DFT results

DyNiSi₂ (Cmcm, no. 63) by r2SCAN with the RPA's correction => RPA-corrected average energy of a set of vacancies 1.93 eV